A (22-1) slab of CoRh2S4 (space group C2/m) (treated as non-magnetic) was studied in r2SCAN+rVV10, where its surface energy equals 1.27 J/m².
A (112) slab of RhCuZn2Sb2 (space group I-42d) was studied in r2SCAN+rVV10, where its surface energy equals 1.09 J/m².
Within r²SCAN, the (311) surface of YZrRh2 (space group Fm-3m) is found to have a surface energy of 1.53 J/m².
The (100) surface of Cs2SrCaBr6 (space group P21/c) was studied in r²SCAN, where its surface energy equals 0.24 J/m².
The (100) surface of NiIr (space group Pnma) was studied in r²SCAN, where its surface energy equals 2.30 J/m².
Within r²SCAN, a (121) slab of orthorhombic lanthanum scandium oxide (space group Pnma) is found to have a surface energy of 1.25 J/m².
The (111) surface of CuCrO4 (space group P21) was studied in r2SCAN+U+rVV10, where its surface energy equals 0.59 J/m².
Within r²SCAN, a (001) slab of ReIrSi2 (space group P2_1) is found to have a surface energy of 1.97 J/m².